Compound  Symmetry  Functional  Result
LuFe4Ge2  Pnnm  r²SCAN  site moments (Lu) -0.10 μB; site moments (Ge) -0.05 μB
FeV6Sb3O24  R3  r2SCAN+U  site moments (Fe) 4.02 μB
K3Pu(BO3)2  C2/m  r²SCAN  site moments (Pu) 4.44 μB
EuY2S4  Pnma  r²SCAN  site moments (Eu) 6.78 μB